First-principles data

harmonic transition-state theory on rev-vdW-DF2 run on reaction Ru(tmm)(CO)3* → Ru(CO)3* + tmm* on Ru(10-15) precovered with 8.9 CO per nm², 1.69 nm² cell, tmm: trimethylenemethane (remark: this method missed its lab check on clean surfaces' barriers; the saddle has no imaginary mode on a rigid slab; may be too fast, as any rise to the separated fragments isn't counted) finished: log10 of the reaction probability per collision from the gas (300 °C, if the layer doesn't block it) = 0.0
harmonic transition-state theory on rev-vdW-DF2 run on the reaction Rh(Me-amd)(CO)2* → Rh(Me-amd)(CO)* + CO* on Rh(111) precovered with 5.1 C2H5 per nm², 1.57 nm² cell, Me-amd: N,N'-dimethylacetamidinate (remark: this method missed its lab check on clean surfaces' barriers; any barrier to entering the layer is left out; may be too fast, as any rise to the separated fragments isn't counted) finished: log10 of the reaction probability per collision from the gas (300 °C, if the layer doesn't block it) = 0.0
harmonic transition-state theory on RPBE//rev-vdW-DF2 run on AlH(CH3)2* → Al(CH3)2* + H* on Cl-precovered, Al-terminated Al3Ta(110) (8.6 Cl/nm²), cell cross-section 1.4 nm^2 (remark: the layer has a lower arrangement that the search missed; the surface itself rearranges; counts from the reactant's rearranged layer; may include a further rebuilding of the surface; the barrier may be too low, as DFT didn't follow the whole path) finished: log10 of the reaction probability per collision from the gas (300 °C, if the layer doesn't block it) = -10.0
harmonic transition-state theory on RPBE//rev-vdW-DF2 run on Mo(acac)3* ⟶ Mo(acac)2* + acac* over Mo(110) at a precoverage of 4.6 CH3 nm⁻², 1.75 nm² cell, acac: acetylacetonate (remark: any barrier to entering the layer is left out; may be too fast, as any rise to the separated fragments isn't counted) finished: log10 of the reaction probability per collision from the gas (300 °C, if the layer doesn't block it) = -42.1
harmonic transition-state theory on RPBE//rev-vdW-DF2 run on N2O* dissociation into NO* + N* on the Ir(111) surface at an acac coverage of 3.1 nm⁻², 1.61 nm² cell, acac: acetylacetonate (remark: the layer has a lower arrangement that the search missed; the barrier may be far too high, as the path may not begin at the reactant's lowest pose; the search may have missed a lower arrangement of the layer) finished: log10 of the reaction probability per collision from the gas (300 °C, if the layer doesn't block it) = -15.5
harmonic transition-state theory on RPBE//rev-vdW-DF2 run on reaction Ti(N(CH3)2)2Cl2* → Ti(N(CH3)2)2Cl* + Cl* on Al-terminated γ-TiAl(110) precovered with 3.7 N(CH3)2 per nm², cell cross-section 1.37 nm^2 (remark: may include the slab's own magnetism; the program warned about an electronic state; the layer rearranges into a higher form than its reference, and a lower one may exist; may be too fast, as any rise to the separated fragments isn't counted) finished: log10 of the reaction probability per collision from the gas (300 °C, if the layer doesn't block it) = -43.2
harmonic transition-state theory on rev-vdW-DF2 run on Si3H8* → SiH3SiHSiH3* + H* on Si-terminated C54-TiSi2(111) with preadsorbed N(CH3)2 at 3.7 nm⁻², cell cross-section 1.36 nm^2 (remark: this method missed its lab check on clean surfaces' barriers; the layer rearranges into a higher form than its reference, and a lower one may exist; any barrier to entering the layer is left out) finished: log10 of the reaction probability per collision from the gas (300 °C, if the layer doesn't block it) = -7.1
harmonic transition-state theory on optB88-vdW//rev-vdW-DF2 run on reaction Cu(iPr-amd)* → Cu(CH3CH(CH2)NC(CH3)NCH(CH3)CH3)* + H* on Al-terminated θ-CuAl2(001) precovered with 2.7 CH3CH(CH2)CH3 per nm², 1.83 nm² cell, iPr-amd: N,N'-diisopropylacetamidinate (remark: the same calculation in rev-vdW-DF2 missed its lab check on clean surfaces' barriers; the surface itself rearranges; counts from the reactant's rearranged layer; the search may have missed a lower arrangement of the layer; may be too fast, as any rise to the separated fragments isn't counted) finished: log10 of the reaction probability per collision from the gas (300 °C, if the layer doesn't block it) = 0.0
harmonic transition-state theory on RPBE//rev-vdW-DF2 run on SiH3N(CH3)2* → N(CH3)2* + SiH3* step on a mixed Co/Si-terminated CoSi(100) slab carrying 4.3 co-adsorbed PF3 per nm², cell cross-section 1.17 nm^2 (remark: only an estimate, as no saddle converged; may be too fast, as any rise to the separated fragments isn't counted) finished: log10 of the reaction probability per collision from the gas (300 °C, if the layer doesn't block it) = -35.8
harmonic transition-state theory on RPBE//rev-vdW-DF2 run on reaction Sc(N(CH3)2)3* → Sc(N(CH3)2)2* + N(CH3)2* on Al/Sc-terminated Al3Sc(111) precovered with 10.3 H per nm², cell cross-section 2.03 nm^2 (remark: may be too fast, as any rise to the separated fragments isn't counted) finished: log10 of the reaction probability per collision from the gas (300 °C, if the layer doesn't block it) = -15.9
harmonic transition-state theory on RPBE//rev-vdW-DF2 run on reaction Ni(iPr-amd)2* → Ni(CH3CH(CH2)NC(CH3)NCH(CH3)CH3)(iPr-amd)* + H* on Al/Ni-terminated NiAl(110) precovered with 0.6 iPr-amd per nm², 1.64 nm² cell, iPr-amd: N,N'-diisopropylacetamidinate (remark: any barrier to entering the layer is left out; may be too fast, as any rise to the separated fragments isn't counted) finished: log10 of the reaction probability per collision from the gas (300 °C, if the layer doesn't block it) = -35.6
harmonic transition-state theory on RPBE//rev-vdW-DF2 run on SiH3Cl* dissociation to SiH2Cl* + H* on the (112) face of Si-terminated tetragonal MoSi2 carrying 1.8 C6H6 per nm², cell cross-section 1.65 nm^2 (remark: DFT didn't follow the whole path) finished: log10 of the reaction probability per collision from the gas (300 °C, if the layer doesn't block it) = -9.0
harmonic transition-state theory on optB88-vdW//rev-vdW-DF2 run on reaction Ru(dmbd)(CO)3* → Ru(CH3C(CH2)C(CH2)CH2)(CO)3* + H* on Al-terminated RuAl(100) precovered with 1.2 dmbd per nm², 1.61 nm² cell, dmbd: 2,3-dimethylbutadiene (remark: the same calculation in rev-vdW-DF2 missed its lab check on clean surfaces' barriers; the barrier may be far too high, as the path may not begin at the reactant's lowest pose; any barrier to entering the layer is left out; may be too fast, as any rise to the separated fragments isn't counted) finished: log10 of the reaction probability per collision from the gas (300 °C, if the layer doesn't block it) = -4.7
harmonic transition-state theory on RPBE//rev-vdW-DF2 run on dissociation of adsorbed Nb(CH3)3Cl2 into Nb(CH2)(CH3)2Cl2* and H* on Si-terminated NbSi2(10-12) bearing 3.3 N(CH3)2 per nm², cell cross-section 1.53 nm^2 (remark: the layer rearranges into a higher form than its reference, and a lower one may exist; the search may have missed a lower arrangement of the layer; may be too fast, as any rise to the separated fragments isn't counted) finished: log10 of the reaction probability per collision from the gas (300 °C, if the layer doesn't block it) = -30.4
harmonic transition-state theory on RPBE//rev-vdW-DF2 run on dissociation of Co(CO)4* into Co(CO)3* and CO* on the Al/Co-terminated CoAl(110) surface precovered with 17.6 Co atoms per nm², cell cross-section 0.91 nm^2 (remark: may include the slab's own magnetism; may be too fast, as any rise to the separated fragments isn't counted) finished: log10 of the reaction probability per collision from the gas (300 °C) = 0.0
harmonic transition-state theory on r2SCAN+rVV10//rev-vdW-DF2 run on the reaction Pt(CH2CHCH2)2* → Pt(CH2CHCH2)(CH2CHCH)* + H* on Si-terminated PtSi(011) (axes b < a < c) precovered with 3.8 CH3 per nm², 1.58 nm² cell (remark: the same calculation in rev-vdW-DF2 missed its lab check on clean surfaces' barriers; the barrier may be too high, as the path starts above the reactants' lowest state; the layer rearranges into a higher form than its reference, and a lower one may exist; the barrier may be too low, as DFT didn't follow the whole path; may be too fast, as any rise to the separated fragments isn't counted) finished: log10 of the reaction probability per collision from the gas (300 °C, if the layer doesn't block it) = 0.0
harmonic transition-state theory on optB88-vdW//rev-vdW-DF2 run on Si3H8(a) → SiH3SiHSiH3(a) + H(a) on Si-terminated t-WSi2(112) predosed to a coverage of 6.4 Br atoms/nm², cell cross-section 1.24 nm^2 (remark: the same calculation in rev-vdW-DF2 missed its lab check on clean surfaces' barriers; the layer has a lower arrangement that the search missed; the surface itself rearranges; the layer rearranges into a higher form than its reference, and a lower one may exist) finished: log10 of the reaction probability per collision from the gas (300 °C, if the layer doesn't block it) = -10.0
harmonic transition-state theory on RPBE//rev-vdW-DF2 run on SiH4* → SiH3* + H* on Cl-precovered, Si-terminated TaSi2(10-12) (9.2 Cl/nm²), cell cross-section 1.53 nm^2 (remark: the layer has a lower arrangement that the search missed; the surface itself rearranges; the layer rearranges into a higher form than its reference, and a lower one may exist; may include a further rebuilding of the surface; the layer is metastable) finished: log10 of the reaction probability per collision from the gas (300 °C, if the layer doesn't block it) = -20.2